Calculated properties

## Mn2AuAl(110) slab (space group #47), film thickness 6.7 Å
DFT-PBEsol results
net magnetic moment: 1.73 μB per atom

## Co (space group Fm-3m), (110) surface, 8.7 Å film
DFT-PBE results
net magnetic moment: 1.70 μB per atom

## Fe2CoNi (space group #44)
DFT-PBE results
net magnetic moment: 1.81 μB per atom

## RhCo(11-20) slab (space group #187), film thickness 6.6 Å
DFT-PBE results
net magnetic moment: 1.39 μB per atom

## BiCrS2Br2 (space group #25)
DFT (LDA) results
net magnetic moment: 0.50 μB per atom

## RuIr, (0001) thin film, ~9 Å thick ({0001} of the parent hexagonal lattice), outermost Ir replaced by Co
DFT-PBEsol results
net magnetic moment: 0.78 μB per atom

## CrB(001) slab (space group #63), film thickness 8.7 Å
DFT-PBEsol results
net magnetic moment: 0.18 μB per atom

## bcc Fe (space group Im-3m), (111) surface, 12.2 Å film
DFT-PBE results
net magnetic moment: 2.38 μB per atom

## Ni2Cu3(001) slab (space group #71), film thickness 6.3 Å
DFT-PBEsol results
remark: doubtful
net magnetic moment: 0.17 μB per atom

## NiClI (space group #160)
DFT (LDA) results
net magnetic moment: 0.61 μB per atom

## CoCrS2Br2 (space group #25), atomically thin sheet, 1 layer thick
HSE03 results
net magnetic moment: 0.50 μB per atom

## CoCu(100) slab (space group #12), film thickness 16.2 Å
DFT-PBEsol results
net magnetic moment: 0.77 μB per atom